{"formula": "YMn₂GeSi", "case": "film with its surfaces parallel to the (100) planes, around 8 angstroms thick, outermost manganese swapped out for rhenium", "xc": "HSE06", "density of states within about 0.2 eV of the Fermi energy [states/eV per atom]": 0.519}
{"formula": "Co₂Cu₅", "sg": "C2/m, monoclinic", "case": "(100) face, 8.2 Å thick layer", "xc": "HSE06", "computed bandgap energy [eV]": 0.00}
{"formula": "SrPd₂InSi", "sg": "P4/nmm, tetragonal", "case": "Ca dopant on a Sr site, with 25% calcium", "xc": "LAK", "density of states within about 0.4 eV of the Fermi energy [states/eV per atom]": 0.496}
{"formula": "In3Sn", "sg": "I4/mmm", "case": "Ga substituting for Sn, 1 in 8", "xc": "r2SCAN", "remark": "doubtful", "density of states within about 0.4 eV of the Fermi energy [states/eV per atom]": 0.395}
{"formula": "ScTiNi", "sg": "P6̄2m, hexagonal", "case": "(101̄0) face, 9.1 Å thick layer", "xc": "r2SCAN", "remark": "doubtful: it includes the strain energy of another functional's geometry", "surface energy [J/m^2]": 2.12}
{"formula": "Ba₃Nb₄O₁₂", "sg": "Im3̄m, cubic", "case": "neutral missing Nb atom, supercell of 38 atoms", "xc": "HSE06", "density of states within about 0.4 eV of the Fermi energy [states/eV per atom]": 0.169}
{"formula": "Cu₁₂AlSn₃", "sg": "P6̄m2, hexagonal", "xc": "PBEsol", "formation energy per atom [eV/atom]": -0.06}
{"formula": "Cs₂OsO₂Cl₄", "sg": "I4/mmm, tetragonal", "case": "(100) face, 14.4 Å thick layer", "xc": "HISS", "IP [eV]": 7.67}
{"formula": "Sc₄ZrAg₅", "sg": "P4/mmm, tetragonal", "case": "(110) face, 9.5 Å thick layer", "xc": "HSE06", "remark": "doubtful: it includes the strain energy of another functional's geometry", "surface energy [J/m^2]": 1.25}
{"formula": "MnPdAl₂", "sg": "P4/mmm, tetragonal", "case": "neutral Al antisite on the Mn site, supercell of 32 atoms", "xc": "PBEsol", "density of states within about 0.4 eV of the Fermi energy [states/eV per atom]": 0.484, "spin polarisation of the electronic states near the Fermi level [%]": -27.92, "net spin magnetic moment per cell [Bohr magnetons]": 13.29, "largest local magnetic moment (spin contribution) [Bohr magnetons]": 2.018}
{"formula": "Pb₂VO₂F₅", "sg": "P1̄, triclinic", "case": "Ag dopant on a Pb site (site 1 of 2), 1/8 substitution", "xc": "HISS", "computed highest occupied to lowest unoccupied eigenvalue gap [eV]": 2.509, "net spin magnetic moment per cell [Bohr magnetons]": 1, "largest local magnetic moment (spin contribution) [Bohr magnetons]": 0.662}
{"formula": "NbGe2", "sg": "P3212", "case": "Ag substituting for Ge, 1 in 18", "xc": "HSE06", "density of states within about 0.4 eV of the Fermi energy [states/eV per atom]": 0.266}
{"formula": "InSbSSe2", "sg": "P3m1", "xc": "r2SCAN+D3(BJ)", "cell parameter a [angstrom]": 3.944, "lattice parameter c [angstrom]": 9.402, "density [g cm⁻³]": 5.593, "mean NN distance [angstrom]": 2.726, "mean interlayer distance [angstrom]": 9.402}
{"formula": "ScIn6GaN8", "sg": "C2/m", "case": "neutral In vacancy (site 2 of 3), 32-atom cell, from the pure elements", "xc": "MACE-MPA-0 (machine-learned potential)", "defect formation energy [eV]": 1.51}
{"formula": "Sc₂CoSi₂", "sg": "C2/m, monoclinic", "case": "Bi dopant on a Si site (next to 1 Co, 7 Sc and 1 Si), with 8.33% bismuth", "xc": "HSEsol", "density of states within about 0.4 eV of the Fermi energy [states/eV per atom]": 0.434}
{"formula": "NaBGeO4", "sg": "I-4", "case": "(100) surface, 9.6 Å film", "xc": "LAK", "electron affinity (EA) [eV]": 3.92}
{"formula": "K₂LiGaF₆", "sg": "Fm3̄m, cubic", "case": "Sr dopant on a K site, 1/6 substitution", "xc": "HSE06", "cell parameter a [angstrom]": 8.084, "mean dopant–neighbour distance over the 12 closest atoms [angstrom]": 2.764, "change in cell volume per atom [%]": 3.029}
{"formula": "MgHf₂Ni₄Al", "sg": "P3̄m1, trigonal", "xc": "HSE06", "density of states within about 0.2 eV of the Fermi energy [states/eV per atom]": 0.457}
{"formula": "YCu₄Zn₂", "sg": "I4/mmm, tetragonal", "case": "neutral missing Cu atom, 28-atom supercell, elemental reference states", "xc": "PBEsol", "defect formation energy [eV]": 0.87}
{"formula": "La₄N₂O", "sg": "R3̄m, rhombohedral", "case": "(112̄0) face, 7.2 Å thick layer", "xc": "HSE06", "remark": "doubtful: it includes the strain energy of another functional's geometry", "surface energy [J/m^2]": 0.88}
{"formula": "La2Ni2Ga", "sg": "Cmmm", "case": "neutral Ni-on-Ga antisite, 30-atom cell", "xc": "r2SCAN", "maximum host-atom displacement [angstrom]": 0.080}
{"formula": "RhZnSb", "sg": "F-43m", "case": "(110) surface, 12.8 Å film", "xc": "r2SCAN+D3(BJ)", "density of states within about 0.2 eV of the Fermi energy [states/eV per atom]": 0.493}
{"formula": "LaYRh₂Ge₄", "sg": "C2/m, monoclinic", "case": "neutral missing Rh atom, supercell of 32 atoms", "xc": "r2SCAN", "average outward displacement of the defect's nearest neighbors [angstrom]": 0.021, "maximum host-atom displacement [angstrom]": 0.229}
{"formula": "Ti₅Ru₄Cu", "sg": "P4/m, tetragonal", "case": "(101) face, 11.1 Å thick layer", "xc": "PBEsol", "density of states within about 0.2 eV of the Fermi energy [states/eV per atom]": 0.814}
{"formula": "BaCuBiTe₃", "sg": "P2₁/m, monoclinic", "xc": "PBEsol", "G_VRH [GPa]": 18.47, "polycrystalline Young's modulus (Hill) [GPa]": 46.71, "Poisson's ratio (Voigt–Reuss–Hill average)": 0.264, "polycrystalline longitudinal sound velocity [km s⁻¹]": 2.921, "speed of sound (shear waves, polycrystal) [km s⁻¹]": 1.653}
{"formula": "CaMg2Pd9", "sg": "P4/mmm", "case": "Pb substituting for Mg, 1 in 4", "xc": "r2SCAN", "density of states within about 0.4 eV of the Fermi energy [states/eV per atom]": 0.752}
{"formula": "CsNa₂CuS₂", "sg": "I4/mmm, tetragonal", "case": "(100) face, 7.4 Å thick layer", "xc": "HSE06", "remark": "doubtful: the cells may differ in a second way, such as a distortion that only some of them made, so their differences needn't come from the stated change", "computed bandgap energy [eV]": 2.39}
{"formula": "Ta₄NbMo₃", "sg": "Pmmm, orthorhombic", "xc": "HSE12", "density of states within about 0.4 eV of the Fermi energy [states/eV per atom]": 0.749}
{"formula": "ordered Mg₀.₅Cd₀.₅Te", "sg": "R3m, rhombohedral", "case": "(112̄0) face, 4.6 Å thick layer", "xc": "r2SCAN", "electron affinity (EA) [eV]": 3.05}
{"formula": "Co₂ZrGe₂", "sg": "I4/mmm, tetragonal", "xc": "LDA", "remark": "doubtful: it includes the strain energy of another functional's geometry", "formation energy per atom [eV/atom]": -0.60}
{"formula": "TaMoRuPt", "sg": "Pmmm, orthorhombic", "xc": "r2SCAN", "density of states within about 0.4 eV of the Fermi energy [states/eV per atom]": 0.710}
{"formula": "RuSnPb", "sg": "Ima2, orthorhombic", "xc": "SevenNet-l3i5 (machine-learned potential)", "compression modulus [GPa]": 90}